Computed values

2-atom rhenium nucleus on the surface of monolayer MoTe2, minimum-energy configuration found, non-reacted with the surface / HSE06+D3(BJ)//r²SCAN+rVV10 (remark: the same calculation in r2SCAN+rVV10 missed its lab check; an atom lies within the surface; includes the cost of raising sunken adatoms to the surface; rests on an intact structure that is metastable against reacting with the surface) / cluster binding energy per atom vs. separated adatoms on the surface (positive = bound): -2.30 eV / dissociation energy for loss of one atom as an isolated adatom: -4.61 eV